| Formula | System | Method | Remark | Result |
|---|---|---|---|---|
| amorphous InGaZnO4 (cooled at 270 K/ps) | O atom (bonded to 1 In, 2 Ga and 1 Zn; 3.98 Å from the defect) at interstitial H (charge -1; as a hydroxyl; nearest metals Ga at 2.3 Å, Ga at 2.8 Å, In at 3.3 Å, In at 3.3 Å and In at 3.6 Å) | HSE06 on r2SCAN geometries | such values missed their lab check; a learned potential made the glass; metals trap two of the electrons, and in HSE06 such forms are almost never as stable as charge +1 | nuclear quadrupole coupling constant C_Q of ¹⁷O -1.85 MHz |
| amorphous In-Ga-Zn-O (In:Ga:Zn = 2:2:1) | O atom (bonded to 1 In, 2 Ga and 1 Zn; to 1 In and 2 Ga without the defect; 3.47 Å from the defect) at interstitial H (charge +1; as a hydroxyl; nearest metals Ga at 2.4 Å, In at 2.5 Å, Ga at 2.5 Å, Zn at 2.6 Å and Ga at 2.9 Å) | HSE06 on r2SCAN geometries | such values missed their lab check; a learned potential made the glass | nuclear quadrupole coupling constant C_Q of ¹⁷O -3.97 MHz |
| amorphous In-Ga-Zn oxide (In:Ga:Zn = 4:2:3) | O atom (bonded to 1 In and 2 Ga; 3.90 Å from the defect) at interstitial H (charge +1; as a hydroxyl; nearest metals In at 2.6 Å, In at 2.6 Å, In at 2.7 Å, Ga at 2.8 Å and In at 3.0 Å) | LAK on r2SCAN geometries | such values missed their lab check; a learned potential made the glass | nuclear quadrupole coupling constant C_Q of ¹⁷O 4.47 MHz |
| a-Ga-Zn-O (cation ratio Ga:Zn = 2:1) | O atom (bonded to 2 Ga and 1 Zn at 1.80 to 1.99 Å), quenched structure 2, no defects | HSE06 on r2SCAN geometries | such values missed their lab check; a learned potential made the glass | nuclear quadrupole coupling constant C_Q of ¹⁷O 6.39 MHz |
| amorphous In-Zn oxide (In:Zn = 1:3) | O atom (bonded to 4 Zn at 1.90 to 2.05 Å), defect-free, quenched sample 4 | r²SCAN | such values missed their lab check; a learned potential made the glass | nuclear quadrupole coupling constant C_Q of ¹⁷O 1.67 MHz; EFG asymmetry parameter η 0.14 |
| a-In-Zn-O (cation ratio In:Zn = 1:1) | O atom (bonded to 1 In and 3 Zn; 2.96 Å from the defect) at an O vacancy holding one H (charge -1; as H on metal; the missing O was bonded to 1 In and 3 Zn; nearest metals Zn at 1.8 Å, Zn at 2.1 Å, In at 2.2 Å, Zn at 2.4 Å and Zn at 3.3 Å) | HSE06 on r2SCAN geometries | such values missed their lab check; a learned potential made the glass; it may ionize in a larger cell; metals trap two of the electrons, and in HSE06 such forms are almost never as stable as charge +1 | nuclear quadrupole coupling constant C_Q of ¹⁷O 3.15 MHz |
| amorphous In-Ga-Zn-O (In:Ga:Zn = 3:2:1) | O atom (bonded to 2 In and 1 Ga; 3.32 Å from the defect) at an O vacancy holding one H (charge +1; as H on metal; the missing O was bonded to 3 In and 1 Ga; nearest metals Ga at 2.1 Å, In at 2.2 Å, In at 2.3 Å, In at 2.6 Å and Zn at 3.6 Å) | HSE06 on r2SCAN geometries | such values missed their lab check; a learned potential made the glass | nuclear quadrupole coupling constant C_Q of ¹⁷O 5.98 MHz |